Calculated properties

With DD-r2SCAN, we obtain for an Au–N defect pair (AuSi–NSi) in Si (net spin moment: 1 μB for charge +1, 2 μB for charge 0) (remark: the spin is unsure; the carrier changes its orbital on the way; from an extrapolated curve; such barriers missed their lab check, and real ones can be far lower) a classical capture barrier from the configuration-coordinate curves (hole capture at charge 0) of 0.01 eV.
Calculations on an O atom (bonded to 2 Ga and 2 Zn; 2.03 Å from the defect) at an O vacancy (charge +2; the missing O was bonded to 1 Ga and 3 Zn; nearest metals Zn at 2.1 Å, Ga at 2.3 Å, Zn at 2.5 Å, Zn at 2.7 Å and Zn at 2.9 Å) in gallium zinc oxide (amorphous, 1 Ga per 2 Zn) with LAK on r2SCAN geometries (remark: such values missed their lab check; a learned potential made the glass; includes a lasting rearrangement of the glass) yield a quadrupole coupling C_Q of ¹⁷O of 4.39 MHz.
Calculations on the etch step CHF3(g) → CHF2 (on 1 Ag) + F (on 3 Ag) (CHF3 breaking its C-F bond) on Ag (111) surface, no adsorbates (periodic surface cell, 1.15 nm² in area) with rev-vdW-DF2//r2SCAN+rVV10 (remark: not checked against measurements) yield an activation barrier (from the adsorbed state) of 1.93 eV, a transition-state energy (relative to the separated reactants) of 1.79 eV, a reverse barrier of 0.81 eV and an overall barrier (largest rise from any state to a later one) of 1.93 eV.
Calculations on the reaction AlF3* → AlF2* + F* on Pt(111) with rev-vdW-DF2 (remark: this method missed its lab check) yield an activation barrier from the adsorbed reactant of 1.22 eV and an energy of the transition state relative to the gas-phase reactant of 0.22 eV.
Calculations on an O atom (bonded to 3 In and 1 Zn; 3.38 Å from the defect) at an O vacancy with one H 2.6 Å away (charge -1; as H on metal; the missing O was bonded to 2 In and 2 Zn; the metals nearest to the vacant site are In at 1.6 Å, In at 1.9 Å, Zn at 2.6 Å, Zn at 2.7 Å and Zn at 2.9 Å) in In-Ga-Zn oxide (amorphous, 5:1:6 metal atomic ratio) with r2SCAN (remark: such values missed their lab check; a learned potential made the glass; it may ionize in a larger cell; metals trap two of the electrons, and in HSE06 such forms are almost never as stable as charge +1) yield a quadrupole coupling C_Q of ¹⁷O of -1.88 MHz and a field-gradient asymmetry η of 0.88.
With transition-state theory on RPBE//r2SCAN+rVV10, we obtain for the etch step *WOCl2 + *Cl → WOCl3(g) (the W is an adatom, and takes Cl from the terrace) on W(110) with 5.3×10¹⁴ Cl/cm² on its terrace (periodic surface cell, 1.13 nm² in area) (remark: not checked against measurements; a higher saddle may lie on the way; the products lie above the transition state; the saddle may be that of another motion) a log10 of the rate constant of crossing the barrier in s⁻¹ (25 °C) of 6.7, a log10 of the rate constant of crossing the barrier in s⁻¹ (250 °C) of 9.1 and a log10 of the rate constant of crossing the barrier in s⁻¹ (600 °C) of 10.4.
With rev-vdW-DF2, we obtain for nitrogen loss from adsorbed CH$_{2}$N (CH$_{2}$N* → CH$_{2}$* + N*) on the Mo/Si-terminated (110) slab of tetragonal MoSi$_{2}$ a C-N distance in the transition state (breaking bond) of 2.21 Å, a magnitude of the transition state's imaginary frequency (rigid slab) of 365 cm-1, a net Bader charge on the adsorbate in the transition state of -2.07 e and a zero-point correction to the forward barrier of -0.10 eV.
Calculations on Sr,W-codoped polar orthorhombic Hf$_{0.5}$Zr$_{0.5}$O$_{2}$ (Pca2₁) with 6.25% Sr and 6.25% W on the cation sites (cell and ions relaxed to zero stress, single Hf$_{14}$Zr$_{14}$Sr$_{2}$W$_{2}$O$_{64}$ SQS cell, single-domain state, 1 along the long axis, 3 along P measured from the fluorite phase) with r2SCAN+rVV10 (remark: not checked against measurements) yield an elastic constant C11 of 326 GPa, an elastic constant C22 of 367 GPa, an elastic constant C33 of 356 GPa, an elastic constant C23 of 123 GPa, an elastic constant C13 of 101 GPa and an elastic constant C12 of 128 GPa.
Calculations on the band of the bend of OH bonded to Hf and Si (the lower in wavenumber of 2 such; one mode per cell) at the reacting site before the step Hf-O-H* + TiCl4 → Hf-O-TiCl3* + HCl (earlier: HfCl4 binds at O-H and loses Cl as HCl, then H2O replaces the grafted group's Cl with OH, releasing HCl (three times)) on α-cristobalite SiO$_{2}$(101) surface with 4.9 single silanol groups per nm² (computational cell 1.6 nm² in area) with rev-vdW-DF2 (remark: not checked against measurements; less sure, as it couples to atoms that were held) yield an infrared intensity (per cell, field normal to the surface) of 22 km/mol.
Calculations on an N vacancy with added 2 F near the interface of pseudomorphic Al0.25Ga0.75N on GaN(0001) (depth 1.6 Å in the GaN, Ga-polar (0001) face against Al$_{0.25}$Ga$_{0.75}$N, interface 1) with r2SCAN (remark: one site in one model; shallow levels aren't counted) yield a stable charge across the gap of GaN of 1 e.
Calculations on layered hexagonal (held flat) AlN with Y on 8.33% of the cation sites (clamped to the wurtzite phase's (0001) plane at +3% biaxial strain, one quasi-random Al44Y4N48 cell) with r2SCAN (remark: not checked against measurements) yield a lattice constant a of 3.265 Å and a lattice constant c of 4.369 Å.
Calculations on the gas-phase protolysis Rh(OH)2F4 + H2O → Rh(OH)3F3 + HF with ωB97X-D3(BJ) yield a reaction entropy at 298 K and 1 bar of -12.1 J/(mol K) and a zero-point contribution to the reaction enthalpy of 4.0 kJ/mol.
Calculations on a surface Zn atom (bonded to 4 O; 1.3 Å below the adsorbate-free surface's top heavy atom) beside intact adsorbed H2S on hydroxylated wurtzite ZnO(0001), with 5.6 bridging OH per nm² (coverage 0.92 per nm²) with HSE06 ΔSCF on r2SCAN+rVV10 geometries (remark: its lab check passed, but had no case like this; the slab has an unscreened polarization field; the slab's own field lowers the top's lines by roughly 0.2 eV against the substrate's; at best metastable, as a reacted form is lower; a bond of the surface opens) yield a core-level Zn 2p3/2 binding-energy shift (relative to the substrate's own line) of 0.74 eV.
Calculations on a free-standing (0001) slab, 1.25 nm thick, of Pd$_{2}$Si [P-62m, no. 189] ([1-100] transport at 300 K, slab of 7 atomic layers, each face cut at a mixed Pd–Si layer 1.75 Å above the next such layer) with RPBE on rescaled r2SCAN geometries (remark: not checked against measurements) yield a ballistic conductance per width (Fermi level shifted by -0.2 eV) of 5.40 G₀/nm, a ballistic conductance per width (Fermi level shifted by -0.1 eV) of 4.34 G₀/nm, a ballistic conductance per width (Fermi level shifted by +0.1 eV) of 4.49 G₀/nm and a ballistic conductance per width (Fermi level shifted by +0.2 eV) of 5.38 G₀/nm.
With optB88-vdW//rev-vdW-DF2, we obtain for the dissociation of adsorbed SiH$_{3}$CH$_{3}$ into adsorbed CH$_{3}$ and SiH$_{3}$ on the Co/Si-terminated CoSi(100) surface bearing 4.3 PF$_{3}$ per nm² (slab area 1.17 × 10⁻¹⁴ cm² per cell) (remark: not checked against measurements) a reaction energy (each species adsorbed separately) of 0.24 eV.
With PBEsol ΔSCF on r2SCAN geometries, we obtain for a Mo atom (bonded to 1 H at 1.81 Å and 10 Mo at 2.61 to 3.28 Å; bonded to the added H; in the electrode's outer plane) at interstitial H (1.6 Å into the monoclinic HfO2(010) from the electrode's outer plane) in a stack of monoclinic HfO2(010) between Mo(110) electrodes with 5.6 more O per nm² (remark: atoms' shifts narrowly missed their lab check; one small model of the interface) a core-level Mo 3d binding-energy shift (relative to the same atom without the defect) of 0.07 eV, an initial-state part of the Mo 3d shift (relative to the same atom without the defect) of 0.01 eV and a final-state (screening) part of the Mo 3d shift (relative to the same atom without the defect) of 0.06 eV.
With PW6B95-D3(BJ)//ωB97X-D3(BJ), we obtain for the gas-phase addition RuO4 + H2S → RuO3(OH)(SH) (remark: not checked against measurements; a species has a lower, rearranged form; a ground state's spin is unsure) a reaction enthalpy at 298 K of 48.1 kJ/mol.
With HISS, we obtain for V_O near the amorphous-Al$_{2}$O$_{3}$/ZnO(11-20) interface (0.5 angstroms inside the ZnO from interface 1) (remark: one site in one model; shallow levels aren't counted) a stable charge with the Fermi level at the VBM of ZnO of 2 e and a stable charge with the Fermi level at the CBM of ZnO of 0.00 e.
With DD-RSH-CAM, we obtain for K on Y's site in cubic Y2O3 [Ia-3] (on the 8a site with 6 O neighbours at a mean 2.28 Å) (remark: the host's gap may be too wide) a transition level above valence band (+2/+1) of 1.47 eV, a transition level above valence band (+1/0) of 2.00 eV and a transition level below conduction band (+1/0) of 5.08 eV.
With r2SCAN ΔSCF on r2SCAN+rVV10 geometries, we obtain for a surface Ru atom (bonded to O and 9 Ru, and to N of the adsorbate; 1.1 Å below the adsorbate-free surface's top heavy atom; one of 2 alike) beside intact adsorbed NH on (2×2)-O/Ru(0001) (0.25 ML, hcp hollow) (surface coverage 0.99 nm⁻²) a core-level Ru 3d5/2 binding energy (from the Fermi level, calibrated to one measured line) of 280.28 eV, a core-level Ru 3d5/2 binding-energy shift (relative to the substrate's own line) of 0.28 eV, an initial-state part of the Ru 3d5/2 shift (relative to the substrate's own line) of 0.33 eV and a final-state (screening) part of the Ru 3d5/2 shift (relative to the substrate's own line) of -0.05 eV.
Calculations on an O vacancy near the SiO$_{2}$/Si$_{0.75}$Ge$_{0.25}$(110) interface, with Si$_{0.75}$Ge$_{0.25}$ strained to Si (d = 4.3 Å from interface 1 into a-SiO$_{2}$, local coordination 2 × Si) with HISS (remark: one site in one model; shallow levels aren't counted) yield a stable charge across the gap of Si0.75Ge0.25 of 0.00 e.
With r2SCAN, we obtain for an O atom (bonded to 4 In; 1.97 Å from the defect) at interstitial H (charge -1; as a hydroxyl; nearest metals In at 2.6 Å, In at 2.7 Å, In at 2.7 Å, In at 2.7 Å and In at 2.9 Å) in am-In$_{2}$O$_{3}$ (remark: such values missed their lab check; a learned potential made the glass; it may ionize in a larger cell; metals trap two of the electrons, and in HSE06 such forms are almost never as stable as charge +1; the sign means little, as η is near 1) a quadrupole coupling C_Q of ¹⁷O of -2.78 MHz and a field-gradient asymmetry η of 0.96.
With PBE0-D3(BJ) on r2SCAN+rVV10 geometries, we obtain for the reaction C=C + NH3 → C(NH2)-CH of one molecule with one C=C bond in a-C:H (36 at.% H, C$_{96}$H$_{54}$) (at one 1.35 Å bond picked as typical, with the attacked C bonded to 3 C, and the double bond's other C to 1 H and 2 C at angles of 120° and 124° to the bond) (remark: barely checked against measurements; the glass is a bond-switching model; probably about 0.2 eV too low, to judge by coupled cluster on molecules) a transition-state energy (relative to the free gas and the empty glass) of 3.31 eV and an activation barrier (from the molecule's lowest state beside the bond) of 3.72 eV.
Calculations on the reaction Sb(CH3)3(g) → Sb(CH3)2* + CH3* (dissociative adsorption; the two halves go to facing atoms of two dimer rows) at whichever two nearby dimer atoms give the lowest path (bare Ge and bare Ge) on clean Ge(001)-2×1 (2.56 nm² cell) with rev-vdW-DF2//r2SCAN+rVV10 (remark: not checked against measurements) yield an adsorption energy before reaction (negative if bound) of -1.20 eV, a reaction energy (from the separated reactants to the product) of -1.44 eV and a reaction energy (from the separated reactants to the product, at the best site found) of -1.91 eV.
With r2SCAN, we obtain for a Ga atom (with a share of the trapped electrons; neighbours O at 1.87, 1.89 and 1.91 Å; nearest metal In at 2.62 Å; 1.72 Å from the defect) at an O vacancy holding one H (charge -1; as H on metal; the missing O was bonded to 1 In and 2 Ga; nearest metals Ga at 1.7 Å, In at 1.8 Å, Ga at 2.1 Å, Ga at 3.0 Å and Ga at 3.5 Å) in amorphous In-Ga-Zn oxide (In:Ga:Zn = 2:3:1) (remark: a learned potential made the glass; the structure isn't a minimum in HSE06; metals trap two of the electrons, and in HSE06 such forms are almost never as stable as charge +1; includes a lasting rearrangement of the glass) a gain of s electrons in the atom's sphere (relative to the same atom without the defect) of 0.09.
Calculations on the ligand transfer Cl* + HCOOH → HCOO* + HCl, which hands HCOO to a top Ga atom (originally bonded to 3 N and 2 Cl) on GaN (0001) slab carrying 0.75 Cl per top Ga (periodic surface cell, 1.05 nm² in area) with rev-vdW-DF2//r2SCAN+rVV10 (remark: not checked against measurements; includes a rearrangement after desorption; other bonds change too; the polar slab has an unscreened field; the product has a lower form) yield a desorption energy of the gaseous product of -0.17 eV.
Calculations on an In atom (bonded to 6 O; to 7 O without the defect; 3.68 Å from the defect) at an O vacancy (charge +2; the missing O was bonded to 1 In and 2 Zn; nearest metals In at 2.2 Å, Zn at 2.3 Å, Zn at 2.5 Å, In at 3.2 Å and In at 3.7 Å) in indium zinc oxide (amorphous, 5 In per 1 Zn) with r2SCAN (remark: such values missed their lab check, which had only other elements; a learned potential made the glass; the sign means little, as η is near 1) yield a quadrupole coupling C_Q of ¹¹⁵In of -264 MHz and a field-gradient asymmetry η of 0.91.
Calculations on polar orthorhombic (Pca21) HfO$_{2}$ with Mg on 6.25% of the cation sites and compensating vacancies on 3.12% of the O sites (ε = -2% (biaxial), (001) film, Hf$_{30}$Mg$_{2}$O$_{62}$ SQS supercell, uniform P reversal, spacer and polar layers trading places) with r2SCAN+rVV10 (remark: this method missed its lab check; real films switch at far lower fields) yield an intrinsic coercive field from the path's steepest slope (forward) of 12.8 MV/cm and an intrinsic coercive field from the path's steepest slope (backward) of 7.1 MV/cm.
With RPBE//rev-vdW-DF2, we obtain for HCOOH* → HCOO* + H* on Mo(321) already carrying 9.0 × 10¹⁴ CO/cm² (slab area 1.11 × 10⁻¹⁴ cm² per cell) (remark: the surface itself rearranges; the layer has a lower arrangement that the search missed; the search may have missed a lower arrangement of the layer) an activation barrier from the adsorbed reactant of 1.05 eV.
With B2GP-PLYP-D3(BJ)//ωB97X-D3(BJ), we obtain for the gas-phase dissociative electron attachment e⁻ + IrCp(CO)(thf) → IrCp(thf)⁻ (as loosely held pieces) + CO (thf: tetrahydrofuran) (remark: not checked against measurements; a ground state's spin is unsure) a thermochemical threshold energy at 0 K of 3.00 eV.
With rev-vdW-DF2, we obtain for Ir(acac)3 adsorbed on Ir(111) precovered with 3.1 C2H5 per nm² (1.61 nm² cell, acac: acetylacetonate) a net Bader charge on the adsorbate of -0.48 e, a work function change on adsorption of -1.14 eV and a highest harmonic wavenumber of the adsorbate of 3108 cm-1.
Calculations on N interstitial at the C-core 30° basal Shockley partial dislocation in SiC [P6$_{3}$mc, no. 186] (4H polytype, Burgers vector 1/3⟨1-100⟩, line along ⟨11-20⟩, glide plane (0001), core structure: glide set, with its core atoms paired along the line, one defect per 12.3 Å of line) with HSE06 on r2SCAN geometries (remark: the same calculation in r2SCAN missed its lab check in Si; the core shifts or is rebuilt, so it depends on the defects' spacing) yield a binding energy to the dislocation (positive if they attract, Fermi level at mid-gap, charge +1 at the core and 0 in the bulk) of 3.31 eV, a binding energy to the dislocation (positive if they attract, charge +1) of 3.92 eV and a binding energy to the dislocation (positive if they attract, charge -1) of 3.27 eV.